Computed values

PtPdIn (space group C2/m), neutral Pt monovacancy (next to 6 In, 4 Pd and 2 Pt), 36-atom cell, μi = μi(pure element) | PET-OMAD-S (machine-learned potential) | formation energy: 1.25 eV
ordered Ta₁.₅Nb₂.₅Si₃ (space group Amm2) | SevenNet-l3i5 (machine-learned potential) | formation energy: -0.38 eV per atom
TaCo₂Ni (space group I-4m2), (1 0 0) surface, film thickness 5.4 Å | DFT (PBEsol) | density of states within about 0.2 eV of the Fermi level: 1.437 states/eV per atom | spin polarisation near the Fermi level: -32.85 % | largest spin moment on one atom: 1.502 μB
strontium metatantalate (space group P4/mmm) | hybrid DFT (HSE06) | calculated widest gap near the Fermi level: 3.564 eV | calculated gap between filled and empty levels: 3.564 eV [experimental value: SrTa2O6 (orthorhombic, Pnma): band gap = 4.4 eV]